Q: What does r²SCAN+rVV10 give for Zn₂SnGeN₄ (110) (space group Pc) (remark: may be polar)?
A: The surface energy γ is 1.94 J/m².

Q: What does r²SCAN give for the (111) face of nickel copper nitride (Ni₃CuN) (space group Pm-3m)?
A: The surface energy γ is 1.94 J/m².

Q: What does r²SCAN give for the (021) face of magnesium rhodium beryllium boride (Mg₂RhBeB₅) (space group Pbam) (remark: perhaps lowered by a distortion)?
A: The surface energy γ is 1.65 J/m².

Task: estimate the r²SCAN result for Sr₂TiGeO₆ (001) (space group P4/mmm).
Answer: surface energy γ 1.20 J/m²

Q: What does r²SCAN+rVV10 give for Bi₂Sn₄SiO₁₃ (51-1) (space group C2/c)?
A: The surface energy γ is 1.09 J/m².

Q: What does GGA-PBEsol give for the (111) face of La₂Tm₃Ru₂ intermetallic (space group P-1)?
A: The surface energy γ is 0.98 J/m².

Task: estimate the r²SCAN result for the (11-1) face of calcium bismuth oxide (Ca₂Bi₂O₇) (space group C2/c) (remark: may be polar).
Answer: surface energy γ 1.00 J/m²

Q: What does r²SCAN give for the (0001) surface of Sc2Zr2Mn3Fe3Ru2 (space group P-6m2)?
A: The surface energy γ is 2.41 J/m².

Q: What does r²SCAN give for the (100) face of strontium palladium tin oxide (Sr₁₅PdSn₈O₃₂) (space group Pm) (remark: may be polar)?
A: The surface energy γ is 1.02 J/m².

Task: estimate the r²SCAN result for the (001) face of mercury iridium selenide (HgIr₂Se₄) (space group P2/m).
Answer: surface energy γ 0.15 J/m²

Task: estimate the r²SCAN result for Sr₃La₂Te₂O₁₂ (001) (space group P2₁/c) (remark: perhaps lowered by a distortion).
Answer: surface energy γ 0.91 J/m²

Q: What does r²SCAN give for the (331) face of Ti₂MoFe intermetallic (space group Fm-3m)?
A: The surface energy γ is 2.42 J/m².

Task: estimate the r²SCAN result for the (111) face of rhenium platinum germanide (RePt₆Ge) (space group Fm-3m).
Answer: surface energy γ 1.50 J/m²

Task: estimate the r²SCAN result for Ti₂Cu₂GeSi (112) (space group Pmn2₁).
Answer: surface energy γ 1.83 J/m²

Task: estimate the r²SCAN result for the (010) surface of LiCa7Mg16F48 (space group P2) (remark: perhaps lowered by a distortion).
Answer: surface energy γ 0.66 J/m²

Q: What does r²SCAN give for Rb₂Sc₆Se₆S₃ (0001) (space group P-31m)?
A: The surface energy γ is 0.17 J/m².

Task: estimate the r²SCAN result for the (001) face of titanium tungsten oxide (Ti₂WO) (space group P4/nmm).
Answer: surface energy γ 2.21 J/m²

Task: estimate the r²SCAN+U+rVV10 result for alpha-CuV₂O₆ (101).
Answer: surface energy γ 0.68 J/m²

Task: estimate the r²SCAN result for the (001) face of TiV₅W₃Ag intermetallic (space group Pmma).
Answer: surface energy γ 1.12 J/m²

Q: What does r²SCAN give for the (001) surface of Ti4NiCd4 (space group I4/mmm)?
A: The surface energy γ is 0.91 J/m².

Task: estimate the r²SCAN result for GeSi (010) (space group P2₁).
Answer: surface energy γ 1.31 J/m²

Q: What does r²SCAN+rVV10 give for the (100) face of thallium indium fluoride (TlIn₂F₇) (space group Immm)?
A: The surface energy γ is 0.49 J/m².

Task: estimate the r²SCAN result for the (10-10) face of zirconium aluminum carbide (Zr₅Al₃C) (space group P6₃/mcm).
Answer: surface energy γ 1.70 J/m²

Q: What does r²SCAN give for SrPbIn₂Ge₈N₁₄ (11-20) (space group P3)?
A: The surface energy γ is 1.58 J/m².